ZrGeSb [P4/nmm], (100) surface, ending in half a plane of ZrGeSb over ZrGeSb; r2SCAN; surface energy: 1.3 J/m2
Ba2BiScO6 [Fm-3m, #225], (110)-oriented surface, terminated by half a layer of O over Ba2BiScO2; r2SCAN; surface energy: 1.3 J/m2
Re3S4Br [P21/c, #14], (001)-oriented surface, terminated by S over ReS2; r2SCAN; surface energy: 0.3 J/m2
BaSeO3 [P21/m, #11], (10-1)-oriented surface, terminated by Se over 2 O; r2SCAN; surface energy: 0.4 J/m2
ScMg3Au2 [Pmc21, #26], (010)-oriented surface, terminated by Mg over Au; r2SCAN; surface energy: 1.0 J/m2
CuNbO3 [P21/c, #14], (100)-oriented surface, terminated by O over CuNbO; r2SCAN; surface energy: 0.8 J/m2
AuSnIrS3 [Cmcm, #63], (011)-oriented surface, terminated by S over S and SnS; r2SCAN; surface energy: 0.4 J/m2
BaAu2(SO4)4 [C2/m, #12], (100)-oriented surface, terminated by 2 O over S2O2; r2SCAN; surface energy: 0.2 J/m2
SrPdIn [Pnma, #62], (101)-oriented surface, terminated by SrPd over Sr; r2SCAN; surface energy: 0.7 J/m2
RbYS2 [R-3m, #166], (10-14)-oriented surface, terminated by S over RbY; r2SCAN+rVV10; surface energy: 0.5 J/m2
stannite-type Cu2ZnGeS4, (001)-oriented surface, terminated by half a layer of Cu over 2 S; r2SCAN; surface energy: 0.5 J/m2
Ga3AlO6 [R-3, #148], (01-12)-oriented surface, terminated by 2 O over GaAl, 2 O and 2 Ga; r2SCAN; surface energy: 1.8 J/m2
Y4Fe3B6 [C2/m], (110) surface, ending in half a plane of B over Y, Y, 2 B and Fe; r2SCAN; surface energy: 1.9 J/m2
CoIn2 [P-1, #2], (11-1)-oriented surface, terminated by In over Co; r2SCAN; surface energy: 0.8 J/m2
SrCo2(PO4)2 [P-1, #2], (001)-oriented surface, terminated by O over Co; r2SCAN+U; surface energy: 0.6 J/m2
CdC10N2H8I2 [Cmmm, #65], (061)-oriented surface, terminated by 2 H (out of CdC2N2H4) over 2 H, half a layer of C8I2, CdC2N2H2 (out of CdC2N2H4) and 2 H; r2SCAN+rVV10; surface energy: 0.2 J/m2